α-cristobalite SiO2(101) with a single-silanol density of 4.9 nm⁻², band of the rock of CH3 bonded to C (the 2nd highest in wavenumber of 4 such; 4 modes per cell) at the reacting site after the step O-H* + Mo(NtBu)2(NMe2)2 → O-Mo(NtBu)2(NMe2)* + HNMe2, computational cell 1.6 nm² in area
functional: rev-vdW-DF2
remark: not checked against measurements; the product may have lower forms
surface-normal component of the infrared intensity per cell: 18 km/mol

low-density amorphous InGaZnO4 (5.24 g/cm³), Zn atom (bonded to 3 O; to 4 O without the defect; 2.39 Å from the defect) at an O vacancy holding one H (charge -1; as H on metal; the missing O was bonded to 2 Ga and 1 Zn; nearest metals Ga at 1.8 Å, Ga at 1.9 Å, Zn at 2.4 Å, Zn at 3.1 Å and Zn at 3.3 Å)
functional: HSE06 on r²SCAN geometries
remark: such values missed their lab check; a learned potential made the glass; metals trap two of the electrons, and in HSE06 such forms are almost never as stable as charge +1
C_Q(⁶⁷Zn): 55.2 MHz

Si, interstitial Os (Os_i), charge -1, spin 1/2, about D2d symmetry, nucleus: Si with 4 Si at 2.35 to 2.38 Å and 1 Os at 2.70 Å, 2.7 Å from the atom with the most spin, mean of 4 alike
functional: r²SCAN on HSE06 geometries
remark: rough, as it's sensitive to the k-mesh; the isotropic part lacks core polarization
²⁹Si isotropic hyperfine coupling constant: 12.8 MHz
axial component b of the ²⁹Si hyperfine tensor (A∥ = a + 2b): 0.65 MHz

nonpolar orthorhombic Pbcn polymorph of HfO2 at an Ce cation fraction of 6.25%, epitaxially strained to the (111) plane of the polar phase at +3% biaxial strain, in its own lowest-energy orientation, single Hf30Ce2O64 SQS
functional: r²SCAN
remark: not checked against measurements
calculated electronic band gap (counting any defect levels): 2.46 eV

reaction Ru(chd)(CO)3* → Ru(chd)(CO)2* + CO* on Ru(0001) precovered with 3.8 NH per nm², 1.59 nm² cell, chd: 1,3-cyclohexadiene
functional: rev-vdW-DF2
remark: this method missed its lab check on clean surfaces' barriers
forward activation barrier from the adsorbed reactant: 0.07 eV
E_a,app (from the gas-phase reactant): -3.17 eV
change in transition-state energy from the clean surface, with both energies relative to the gas: 0.36 eV

amorphous HfO2 surface with an OH density of 6.7 nm⁻², reaction O-H* + Hf(NMe2)4 → O-Hf(NMe2)3* + HNMe2 (first ligand exchange), slab model with a 1.19 nm² lateral cell
functional: transition-state theory on ωB97M-V//r²SCAN+rVV10
remark: r2SCAN+rVV10 missed its lab check on barriers; a barrierless path may exist; a lower path may exist; one patch of a glass that a learned potential made
log10(k/s⁻¹) from the adsorbed state at 100 °C: 7.5
log10(k/s⁻¹) from the adsorbed state at 200 °C: 8.5
log10(k/s⁻¹) from the adsorbed state at 300 °C: 9.2
log10(k/s⁻¹) from the adsorbed state at 400 °C: 9.6

gaseous In(NH3)⁻, triplet, in loosely held pieces, anion of: ammineindium
functional: ωB97M-V//ωB97X-D3(BJ)
remark: the singlet is spin-contaminated, so the true gap is probably about twice this
E_el(S = 0) − E_el(S = 1): 0.13 eV

hydroxylated α-Al2O3(0001), with 15.3 bridging OH per nm², Cl atom (in HCl, which has no bond to the surface; bonded to H; accepting an H bond from O, donating an H bond to O) of reacted PCl3 (split into Cl2P (on O) and HCl (with H from the slab, with no bond to the surface)), coverage 0.73 per nm²
functional: HSE06 ΔSCF on r²SCAN+rVV10 geometries
remark: its lab check passed, but had no case like this; other products may be lower
Cl 2p3/2 XPS binding energy referred to the vacuum level of the surface before adsorption and calibrated to a single measured peak: 202.93 eV

amorphous Si3N4 film surface with NH2 and NH site densities of 4.3 and 4.3 nm⁻², respectively, reaction N-H* + MoCl5 → N-MoCl4* + HCl at a full inhibitor layer of hexafluoroacetylacetone (enol) (bound by Hhfac + NH2* → C5HO2F6* + NH3; 1.7 per nm²), cell footprint 1.16 nm², gas pressure set to 10 Pa
functional: transition-state theory on HSE06-D3(BJ)//r²SCAN+rVV10
remark: not checked against measurements; its edge-sharing tetrahedra may be unusually reactive; one patch of a glass that a learned potential made; the slab has a lower form; with estimated vibrations
log10(k_rev/s⁻¹) at 400 °C: 9.5
log10 of the reactive sticking coefficient at 400 °C: -10.0

sinoite (Si2N2O), F-P pair (FO–PSi), charge 0, atom: Si with 1 F at 1.59 Å and 3 N at 1.71 Å, 1.6 Å from the defect
functional: PBEsol ΔSCF on r²SCAN geometries
remark: such values missed their lab check; the frozen core may make Si's shifts 10 to 20% too large
Si 2p XPS chemical shift relative to the defect-free host: 0.15 eV

Mo(110) with one threefold-site O atom per two top-layer Mo atoms (2×1 periodicity), N atom (bonded to C and N, and to Mo of the surface) of intact adsorbed 1,2,4-triazole, coverage = 0.89/nm2
functional: RPBE ΔSCF on r²SCAN+rVV10 geometries
remark: not checked against measurements
core-level N 1s binding-energy shift (relative to N bonded to C and N in gaseous triazole, after adding the adsorbate-free surface's work function): -0.58 eV

amorphous In-Ga-Zn-O (In:Ga:Zn = 1:4:1), In atom (neighbours O at 2.01, 2.03, 2.12, 2.17 and 2.57 Å; nearest metal Ga at 3.05 Å; 2.51 Å from the defect) at an O vacancy (charge +2; the missing O was bonded to 2 In and 1 Ga; nearest metals Ga at 2.2 Å, In at 2.5 Å, In at 2.6 Å, Ga at 3.1 Å and In at 3.4 Å)
functional: r²SCAN
remark: not checked against measurements; a learned potential made the glass; without the cell's charged background, about 0.2 eV higher per unit of positive charge; with the core hole its sign may differ
initial-state chemical shift of the In 1s binding energy from its mean in the defect-free film: 0.31 eV
defect-induced initial-state shift in the In 1s binding energy of the same atom: 0.73 eV